First-principles data

At the PBEsol level, Pd3Ge2 (No. 164) shows a calculated E_gap of 0.00 eV. At the MS-B86bl level, HfTiZnGa (I-4m2) shows a volume per atom of 16.6 Å³/atom. At the PBEsol level, YRhAuAg (No. 47) shows an E_f of -0.56 eV per atom. According to QSGW, magnesium cyanamide (No. 194) (applied [1-100]–[0001] shear of +4.5%) has a calculated E_gap of 7.10 eV. At the PET-MAD-S 1.6 (machine-learned potential) level, In4GaN5 (No. 160) shows a C44 of 48.93 GPa, a ν_H of 0.324, an estimated Vickers hardness (empirical correlation) of 8.774 GPa, a longitudinal sound velocity v_l (polycrystalline) of 5.747 km/s, a shear sound speed (polycrystalline) of 2.935 km/s and a Debye temperature from elastic wave velocities of 399.2 K. According to rVV10, Sn2O3 (C2/m) has a volume per atom of 16.1 Å³/atom. At the PBEsol level, Mn5Fe (No. 65) (remark: doubtful) shows an E_f of -0.02 eV per atom. According to r2SCAN, Ca3BeN2O (No. 123) has a volume per atom of 14.2 Å³/atom.